At the r2SCAN+rVV10 level, C20H26O16Zn2 (#2) shows an E_f of -0.65 eV per atom.